Computed values

At the MACE-MPA-0 (machine-learned potential) level, orthorhombic IrCoTa2Zr2Si4 (space group No. 21) shows a bulk modulus B0 of 175 GPa. According to MACE-MPA-0 (machine-learned potential), orthorhombic Ga2CoY (space group No. 63) has a bulk modulus B0 of 86 GPa. At the PET-MAD-S 1.6+D3(BJ) (machine-learned potential) level, hexagonal Bi2ZnCdRb2 (space group No. 187) shows a bulk modulus B0 of 24 GPa. According to PET-OMat-S (machine-learned potential), orthorhombic Co4Zr3Ge4 (space group No. 71) has a bulk modulus B0 of 158 GPa. At the MACE-MPA-0 (machine-learned potential) level, Pd3InCu2 (space group P-3m1) shows a bulk modulus B0 of 121 GPa. At the PBEsol level, Na8Se3O (space group Pm-3m) shows a bulk modulus B0 of 28 GPa. At the HSE12s level, cubic platinum digermanide (space group No. 225) shows a bulk modulus B0 of 133 GPa. At the SevenNet-l3i5 (machine-learned potential) level, tetragonal PdBaGeSi2 (space group No. 107) shows a bulk modulus B0 of 70 GPa. According to MACE-MPA-0 (machine-learned potential), TiPt4Al (space group Cmmm) has a bulk modulus B0 of 205 GPa. According to PBEsol, tetragonal SrRbSb (space group No. 129) has a bulk modulus B0 of 16 GPa. At the PET-OMAD-S (machine-learned potential) level, CaScPt2Al (space group I-4m2) shows a bulk modulus B0 of 100 GPa. At the PBEsol level, V9Ti2Re (space group Cmmm) shows a bulk modulus B0 of 192 GPa. At the PBEsol level, hcp palladium shows a bulk modulus B0 of 205 GPa. Experimentally, Pd (fcc, Fm-3m) has a bulk modulus of 180 GPa. At the PBEsol level, rhombohedral HfAl2MgO6 (space group No. 146) shows a bulk modulus B0 of 187 GPa. According to EAM (force field), hexagonal Pt5Mo (space group No. 189) has a bulk modulus B0 of 241 GPa. At the PBEsol level, orthorhombic TlK2PO4 (space group No. 44) shows a bulk modulus B0 of 34 GPa.